Computed values

Calculations on MgZn2HgSe4 (space group No. 25) (biaxial ε∥ = -0.5%, (001) plane) with PBE yield a distance from Mg to its farthest first-shell neighbor of 2.585 Å and an ε⊥ (normal to the (001) plane) of 0.611 %. With PBE, we obtain for MgHgF4 (space group No. 65) (biaxial ε∥ = +0.8%, (100) plane) a distance from Mg to its farthest first-shell neighbor of 2.084 Å and an ε⊥ (normal to the (100) plane) of -0.458 %. Calculations on MgZnF4 (space group No. 65) (-1.6% axial strain in the [010] direction) with LDA yield a distance from Mg to its farthest first-shell neighbor of 1.982 Å and a strain averaged over the two transverse directions of 0.338 %. Calculations on Mg3Hg3Se5S (space group No. 8) (biaxial ε∥ = +1%, (001) plane) with PBE yield a distance from Mg to its farthest first-shell neighbor of 2.637 Å and an ε⊥ (normal to the (001) plane) of -0.810 %. Calculations on Mg3Be3Zn2S8 (space group No. 12) (pressure: 4 GPa) with PBE yield a distance from Mg to its farthest first-shell neighbor of 3.264 Å and a volume strain εV of -12.65 %. With PBE, we obtain for Mg2Cd (space group No. 63) (+2.4% axial strain in the [010] direction) a distance from Mg to its farthest first-shell neighbor of 3.241 Å and a strain averaged over the two transverse directions of -0.578 %. Calculations on MgZn7O8 (space group No. 12) (biaxial ε∥ = +0.5%, (001) plane) with PBEsol yield a distance from Mg to its farthest first-shell neighbor of 2.119 Å and an ε⊥ (normal to the (001) plane) of -0.498 %. Calculations on MgV2O6 (space group C2/m) (-0.8% uniaxial strain along [100]) with PBEsol yield a distance from Mg to its farthest first-shell neighbor of 2.187 Å and a strain averaged over the two transverse directions of 0.026 %. With PBEsol, we obtain for Mg5Cd2O7 (space group No. 12) (biaxial ε∥ = -1%, (001) plane) a distance from Mg to its farthest first-shell neighbor of 2.261 Å and an ε⊥ (normal to the (001) plane) of 0.736 %. Calculations on MgCu2SiSe4 (space group Pmn21) (-4.5% uniaxial strain along [100]) with r²SCAN yield a distance from Mg to its farthest first-shell neighbor of 2.577 Å and a strain averaged over the two transverse directions of 1.468 %. With PBEsol, we obtain for perovskite magnesium metagermanate (space group No. 62) (biaxial ε∥ = +1%, (001) plane) a distance from Mg to its farthest first-shell neighbor of 2.117 Å and an ε⊥ (normal to the (001) plane) of -0.655 %. Calculations on MgCdSSe (space group No. 25) (-1% axial strain in the [010] direction) with PBEsol yield a distance from Mg to its farthest first-shell neighbor of 2.558 Å and a strain averaged over the two transverse directions of 0.364 %. Calculations on MgZn2O3 (space group No. 44) (-2% axial strain in the [010] direction) with PBE yield a distance from Mg to its farthest first-shell neighbor of 1.980 Å and a strain averaged over the two transverse directions of 0.677 %. Calculations on HT-clinoenstatite magnesium metasilicate (+2% axial strain in the [010] direction) with PBEsol yield a distance from Mg to its farthest first-shell neighbor of 2.327 Å and a strain averaged over the two transverse directions of -0.513 %. With PBEsol, we obtain for MgHf2O5 (space group Cmcm) a distance from Mg to its farthest first-shell neighbor of 2.263 Å. Calculations on MgZnO2 (space group No. 31) (biaxial ε∥ = -0.8%, (001) plane) with PBE yield a distance from Mg to its farthest first-shell neighbor of 1.991 Å and an ε⊥ (normal to the (001) plane) of 0.772 %.